Computed values

Compound; System; Functional; ⟨Z*⟩ of Al [e]; ⟨Z*⟩ of Hf [e]; ⟨Z*⟩ of Zr [e]; ⟨Z*⟩ of Ti [e]; ⟨Z*⟩ of O [e]
monoclinic Hf0.5Zr0.5O2 of space group P21/c doped with Al (6.25% of cation sites) and Ti (3.12% of cation sites), compensated by vacancies on 1.56% of O sites; σ = 0, single SQS configuration, Zr15Hf14Al2TiO63; r2SCAN+rVV10; 3.31; 5.15; 5.21; 5.18; -2.57